DFT results

- Ni vacancy on Ni/Si-terminated δ-Ni2Si(001), ideal cut, lowest-energy termination: r²SCAN + transition-state theory with r²SCAN vibrations (remark: this method missed its lab check on pure metals' adatoms; a lower form of the defect may exist; this ideal face wouldn't be stable in equilibrium) log10 of the defect's own diffusion coefficient in cm²/s at 300 °C (along [010]) -9.7, log10 of the surface mass-transport diffusivity δD in cm³/s at 100 °C (along [010], stoichiometric crystal) -28.3, log10 of the surface mass-transport diffusivity δD in cm³/s at 300 °C (along [010], stoichiometric crystal) -22.2, log10 of the surface mass-transport diffusivity δD in cm³/s at 400 °C (along [010], stoichiometric crystal) -20.5
- ZrO$_2$, tetragonal, S.G. P42/nmc, cation sites 12.5% Y and 6.25% Mo, stress-free, one quasi-random Zr26Y4Mo2O64 cell: r²SCAN+rVV10 (remark: the tetragonal cell is distorted, and is tetragonal only on average) mean Bader charge of Y 2.26 e, mean Bader charge of Zr 2.70 e, mean Bader charge of Mo 2.83 e, mean Bader charge of O -1.33 e
- t-HfO$_2$:Nd (P42/nmc) with 12.5% Nd on the cation sublattice and 3.12% charge-compensating V_O on the O sublattice, stress-free, one quasi-random Hf28Nd4O62 cell: GGA-PBEsol (remark: not checked against measurements; the tetragonal cell is distorted, and is tetragonal only on average) shortest edge of the pseudocubic cell 5.108 Å, middle edge of the pseudocubic cell 5.117 Å, longest edge of the pseudocubic cell 5.160 Å
- abstraction reaction BBr$_3$ + H → BBr$_2$ + HBr in the gas phase: transition-state theory with Eckart tunneling on PBE0-D3(BJ)//ωB97X-D3(BJ) log10 of the rate constant in cm³ molecule⁻¹ s⁻¹ (100 °C, high-pressure limit) -17.9, log10 of the rate constant in cm³ molecule⁻¹ s⁻¹ (200 °C, high-pressure limit) -16.2, log10 of the rate constant in cm³ molecule⁻¹ s⁻¹ (300 °C, high-pressure limit) -15.2, log10 of the rate constant in cm³ molecule⁻¹ s⁻¹ (400 °C, high-pressure limit) -14.4
- Hf$_5$CuSb$_3$ (hafnium copper antimonide) (space group P6$_3$/mcm), r2SCAN structure: r²SCAN + Boltzmann transport with a constant mean free path (remark: this method missed its lab check; so anisotropic that a polycrystal's value can lie far from the mean) ordinary weak-field Hall coefficient at 295 K (negative if electron-like) (field along a) 3.95 ×10⁻¹⁰ m³/C, ordinary weak-field Hall coefficient at 295 K (negative if electron-like) (field along c) -22.2 ×10⁻¹⁰ m³/C, ordinary weak-field Hall coefficient at 295 K (negative if electron-like) (averaged over directions) -4.77 ×10⁻¹⁰ m³/C
- hydroxylated w-ZnO(0001) with a bridging OH coverage of 5.6 nm⁻², surface Zn atom (bonded to 4 O; 1.3 Å below the adsorbate-free surface's top heavy atom; one of 4 alike) beside reacted InMe3 (split into C2H6In (on O) and CH3 (on Zn)), coverage 0.92 per nm²: PBEsol ΔSCF on r²SCAN+rVV10 geometries (remark: its lab check passed, but had no case like this; the slab has an unscreened polarization field; the slab's own field lowers the top's lines by roughly 0.2 eV against the substrate's; its calibration, in a metal, may not carry over; other products may be lower) core-level Zn 2p3/2 binding energy (from the vacuum level of the adsorbate-free surface, calibrated to one measured line) 1024.49 eV
- OH-terminated 4H-SiC(0001) (one OH per surface Si atom), reaction OH* + aniline → NHPh* + H2O, 0.98 nm² cell: optB88-vdW//r²SCAN+rVV10 (remark: not checked against measurements; on the hexagonally stacked one of this polytype's two terraces) reaction energy (from the separated reactants to the adsorbed products) 0.61 eV, reaction energy (from the separated reactants to the separated products) 1.18 eV, reaction energy (from the separated reactants to the separated products, with the surface annealed) 1.08 eV, desorption energy of the gaseous product 0.57 eV
- amorphous Ta$_2$O$_5$ sandwiched between TiN(001) electrodes with 5.2 additional O atoms/nm², Ta atom (bonded to 5 O at 1.83 to 2.18 Å; 3.3 Å into the amorphous Ta2O5 from the electrode's outer plane) in a stack: r²SCAN ΔSCF (remark: atoms' shifts narrowly missed their lab check; one small model of the interface; a final state screened by an electron from the metal, up to 1 eV under the poorly screened one; the shift's zero is unsure by a few tenths of an eV) core-level Ta 4f binding-energy shift (relative to the mean line 3 to 5.5 Å from the metal in the amorphous Ta2O5) -0.18 eV